Computed values

O-deficient site (V_O) with added H close to the a-SiO₂/a-InGaZnO₄ interface (3.1 Å from interface 2 on the amorphous InGaZnO₄ side) was studied in HSE06 hybrid DFT (remark: one site in one model; not checked against measurements), where its binding energy (positive if bound) relative to interstitial H 6.0 Å into the amorphous InGaZnO4 (Fermi level at the CBM of amorphous InGaZnO4) equals -0.17 eV.